Calculated properties

We ran r²SCAN-D4//ωB97X-D3(BJ) on the gas-phase electron-impact dissociative ionization CoH(CO)4 + e⁻ → H⁺ + Co(CO)4 + 2e⁻ (remark: not checked against measurements; the double hybrid and the other functionals disagree) and found that its thermochemical threshold energy at 0 K is 16.29 eV.
We ran PBE0-D3(BJ)//ωB97X-D3(BJ) on the gas-phase dissociative ionization e⁻ + InCl2(NH2) → InCl2 + NH2⁺ + 2 e⁻ (remark: not checked against measurements) and found that its thermochemical threshold energy at 0 K is 13.88 eV.
When the gas-phase dissociative electron attachment e⁻ + CHFI → CHI⁻ + F is calculated with CCSD(T)//ωB97X-D3(BJ) (remark: not checked against measurements), the thermochemical threshold energy at 0 K is 3.04 eV.
We ran PBE0-D3(BJ)//ωB97X-D3(BJ) on the formation of the InF2⁺/Br⁻ ion pair in electron collisions with free InF2Br molecules (remark: not checked against measurements) and found that its thermochemical threshold energy at 0 K is 8.86 eV.
We ran r²SCAN-D4//ωB97X-D3(BJ) on the gas-phase dissociative ionization e⁻ + ZnEt(nBu) → Zn(nBu) + C2H5⁺ + 2 e⁻ (remark: not checked against measurements) and found that its thermochemical threshold energy at 0 K is 10.89 eV.
We ran CCSD(T)//ωB97X-D3(BJ) on the gas-phase electron-impact dissociative ionization (CH2SiH3)2 + e⁻ → H⁺ + SiH3CHCH2SiH3 + 2e⁻ (parent molecule: 1,4-disilabutane) (remark: not checked against measurements) and found that its thermochemical threshold energy at 0 K is 17.63 eV.
When the electron-induced heterolysis Pt(CO)2(PF3) → Pt(CO)2⁺ + PF3⁻ in the gas phase is calculated with ωB97M-V//ωB97X-D3(BJ) (remark: not checked against measurements), the thermochemical threshold energy at 0 K is 10.12 eV.
When the gas-phase dissociative ionization e⁻ + Te(vinyl) → Te⁺ + C2H3 + 2 e⁻ is calculated with ωB97M-V//ωB97X-D3(BJ) (remark: not checked against measurements), the thermochemical threshold energy at 0 K is 11.65 eV.
We ran ωB97M-V//ωB97X-D3(BJ) on the gas-phase dissociative ionization e⁻ + 1-C4H8 → CH2CHCH2CH2⁺ (rearranged) + H + 2 e⁻ (parent molecule: 1-butene) and found that its thermochemical threshold energy at 0 K is 10.86 eV.
When the gas-phase electron-impact dissociative ionization PFCl + e⁻ → F⁺ + PCl + 2e⁻ is calculated with ωB97M-V//ωB97X-D3(BJ) (remark: not checked against measurements), the thermochemical threshold energy at 0 K is 22.36 eV.
We ran r²SCAN-D4//ωB97X-D3(BJ) on the electron-attachment-induced fragmentation of vapor-phase AgCl(N2) into Ag(N2)⁻ and neutral Cl (remark: not checked against measurements) and found that its thermochemical threshold energy at 0 K is 2.63 eV.
We ran ωB97M-V//ωB97X-D3(BJ) on the gas-phase dissociative electron attachment e⁻ + ZrCp(NMe2)3 → Zr(NMe2)3 + Cp⁻ (remark: not checked against measurements) and found that its thermochemical threshold energy at 0 K is 2.41 eV.
When the gas-phase electron-impact dissociative ionization e + TiClBr3 → TiBr3⁺ + Cl + 2e is calculated with ωB97M-V//ωB97X-D3(BJ) (remark: not checked against measurements), the thermochemical threshold energy at 0 K is 12.54 eV.
We ran r²SCAN-D4//ωB97X-D3(BJ) on the gas-phase dissociative ionization e⁻ + Rh(Me-amd)2 → Rh(Me-amd) + Me-amd⁺ (rearranged) + 2 e⁻ (Me-amd: N,N'-dimethylacetamidinato) (remark: not checked against measurements; a ground state's spin is unsure) and found that its thermochemical threshold energy at 0 K is 12.38 eV.
When the gas-phase dissociative ionization e⁻ + ZrF4(NCMe) → ZrF4 + MeCN⁺ + 2 e⁻ (NCMe: acetonitrile) is calculated with B2GP-PLYP-D3(BJ)//ωB97X-D3(BJ) (remark: not checked against measurements), the thermochemical threshold energy at 0 K is 12.87 eV.
We ran CCSD(T)//ωB97X-D3(BJ) on the electron-attachment-induced fragmentation of vapor-phase CHF2Cl into CHFCl⁻ and neutral F (remark: not checked against measurements) and found that its thermochemical threshold energy at 0 K is 3.90 eV.